{"formula": "I41/amd Mg2NF(101) on Cm AlGa3N4(010) [wurtzite (11-20)]", "xc": "r²SCAN+rVV10 with HSE06 band edges", "VBO (Mg2NF − AlGa3N4) [eV]": 0.422, "CBO (Mg2NF − AlGa3N4) [eV]": 0.362}
{"formula": "Xe(110)/GdTaO4(11-1) interface, lattice match 3", "xc": "r²SCAN+rVV10 with HSE06 band edges", "remark": "4f levels left out", "VBO (Xe − GdTaO4) [eV]": 0.0694, "CBO (Xe − GdTaO4) [eV]": 1.44}
{"formula": "F-43m BN(110) on F-43m AlSb(110)", "xc": "r²SCAN+rVV10 with HSE06 band edges", "VBO (BN − AlSb) [eV]": -2.53, "CBO (BN − AlSb) [eV]": 1.71}
{"formula": "Ge(111)/ThO2(111) interface", "xc": "r²SCAN+rVV10 with HSE06 band edges", "VBO (Ge − ThO2) [eV]": 2.10, "CBO (Ge − ThO2) [eV]": -3.26}